Computed values

At the transition-state theory on rev-vdW-DF2//r²SCAN+rVV10 level, bis(acetylacetonato)dicarbonylruthenium adsorbed on a full inhibitor layer of aniline (bound by aniline → C6H6N* + ½ H2; 4.5 per nm²), less one molecule per cell, on clean TiN (100) facet (in-plane cell area 1.78 nm², pressure of the gas 10 Pa) (remark: not checked against measurements; with estimated vibrations) shows a log10 of the fractional coverage of physisorbed or chemisorbed intact molecules in equilibrium with the gas at 250 °C, not counting reactions of -9.6.